DFT results

crystal; case; functional; remark; ⁷¹Ga C_Q [MHz]; quadrupole asymmetry parameter η
a-InGaZnO4 (cooling rate 270 K/ps); "Ga atom (neighbours O at 1.83, 1.86 and 1.93 Å; H at 1.59 Å; nearest metal Ga at 3.12 Å; 1.59 Å from the defect) at an O vacancy holding one H (charge +1; as H on metal; the missing O was bonded to 2 In, 1 Ga and 1 Zn; nearest metals Ga at 1.8 Å, Zn at 2.2 Å, In at 2.6 Å, In at 2.8 Å and Ga at 3.3 Å)"; LAK on r2SCAN geometries; "such values missed their lab check; a learned potential made the glass"; 19.1; 0.32